Calculated properties

With rev-vdW-DF2, we obtain for an ordered monolayer of the phosphonic acid C6H7O3P (R-PO(OH)2 → RPO3H* + H*, R = phenyl, H* on a surface anion) on pristine (010) surface of β-Ga2O3 (packing density 4.37 molecules/nm², 3 per supercell) (remark: this kind of calculation missed its lab check; such changes were mostly too negative; protons moved, so the layer isn't quite the equation's product) a change in work function on coating (the step in the vacuum level, with no band bending) of -1.35 eV.

With r²SCAN+rVV10 on rev-vdW-DF2 geometries, we obtain for an ordered monolayer of the phosphonic acid C12H27O3P (R-PO(OH)2 → RPO3* + H2, R = dodecyl) on pristine (111) facet of Al (packing density 4.84 molecules/nm², 1 per supercell) (remark: this kind of calculation missed its lab check; such changes were mostly too negative; a thicker slab binds a little more weakly; the molecules pull a cation off the surface, and may etch it) a change in work function on coating of -1.88 eV.

With optB88-vdW on rev-vdW-DF2 geometries, we obtain for an ordered monolayer of the thiol C4H10S (R-SH → RS* + ½ H2, R = butyl) on bare Cu(110) (5.58 molecules per nm², 1 per cell) (remark: this kind of calculation missed its lab check; without the metal adatoms that real thiolates bind; such changes were mostly too negative; noisy by about 0.05 eV; a thicker slab binds a little more weakly) a change in work function on coating of -0.68 eV.

Calculations on an ordered monolayer of the carboxylic acid C5H10O2 (R-COOH → RCOO* + H*, R = butyl, H* on a surface anion) on bare AlN(10-10) (3.24 molecules per nm², 1 per cell) with rev-vdW-DF2 (remark: this kind of calculation missed its lab check; such changes were mostly too negative) yield a change in work function on coating (the step in the vacuum level, with no band bending) of -1.50 eV.

With rev-vdW-DF2, we obtain for an ordered monolayer of the carboxylic acid C13H10O2 (R-COOH → RCOO* + ½ H2, R = biphenyl-4-yl) on pristine (111) facet of Au (packing density 3.43 molecules/nm², 1 per supercell) (remark: this kind of calculation missed its lab check; such changes were mostly too negative; without the herringbone reconstruction) a change in work function on coating of -0.65 eV.

Calculations on an ordered monolayer of the sulfonic acid C10H5F17O3S (R-SO3H → RSO3* + ½ H2, R = 1H,1H,2H,2H-perfluorodecyl) on bare (110) surface of RuAl (packing density 2.66 molecules/nm², 1 per supercell) with optB88-vdW on rev-vdW-DF2 geometries (remark: this kind of calculation missed its lab check; r2SCAN+rVV10's magnetism here may be an artefact; such changes were mostly too negative; noisy by about 0.05 eV) yield a change in work function on coating of -0.36 eV.

With optB88-vdW on rev-vdW-DF2 geometries, we obtain for an ordered monolayer of the phosphonic acid C7H9O3P (R-PO(OH)2 → RPO3H* + ½ H2, R = benzyl) on pristine (111) facet of Ag (packing density 3.47 molecules/nm², 1 per supercell) (remark: this kind of calculation missed its lab check; such changes were mostly too negative; noisy by about 0.05 eV) a change in work function on coating of -0.48 eV.

Calculations on an ordered monolayer of C6H6O (R-OH → RO* + H*, R = phenyl, H* on a surface anion) on bare (100) surface of MgO (packing density 4.55 molecules/nm², 2 per supercell) with rev-vdW-DF2 (remark: this kind of calculation missed its lab check; such changes were mostly too negative; protons moved, so the layer isn't quite the equation's product) yield a change in work function on coating (the step in the vacuum level, with no band bending) of 0.84 eV.